Computed values

crystal	system	theory	remark	net Bader charge of the nitrogen atom in the ground state [e]	Bader charge on core-ionised N, counting the hole's positive charge [e]	gain in QTAIM electron population of the adsorbate due to the core hole (exaggerates the charge transfer)
β-Si3N4 (0001) surface without adsorbates	N atom (bonded to 2 H and C, and to Si of the surface) of intact adsorbed aniline, surface coverage 0.67 nm⁻²	r2SCAN on r2SCAN+rVV10 geometries	the surface is metastable, as it has a lower form	-1.43	-1.35	0.28